Simulation summary

Task: estimate the harmonic transition-state theory on r2SCAN+rVV10//rev-vdW-DF2 result for the reaction CH3CH2OH* → CH2CH2OH* + H* on Ir(111) precovered with 7.8 Cl per nm² (1.03 nm² cell) (remark: the same calculation in rev-vdW-DF2 missed its lab check on clean surfaces' barriers; the barrier may be too high, as the path starts above the reactants' lowest state; the search may have missed a lower arrangement of the layer).
Answer: log10 of the reactive sticking coefficient at 300 °C, neglecting site blocking by the layer -9.3

Q: What does harmonic transition-state theory on rev-vdW-DF2 give for CH₃OH* → CH₃O* + H* on acac-precovered Ru(0001) (2.5 acac/nm²) (1.59 nm² cell, acac: acetylacetonate) (remark: this method missed its lab check on clean surfaces' barriers; any barrier to entering the layer is left out)?
A: The log10 of the reactive sticking coefficient at 300 °C, neglecting site blocking by the layer is -0.3.

Task: estimate the harmonic transition-state theory on RPBE//rev-vdW-DF2 result for HCHO* → HCO* + H* on acac-precovered Rh(111) (1.9 acac/nm²) (1.57 nm² cell, acac: acetylacetonate) (remark: any barrier to entering the layer is left out).
Answer: log10 of the reactive sticking coefficient at 300 °C, neglecting site blocking by the layer -3.1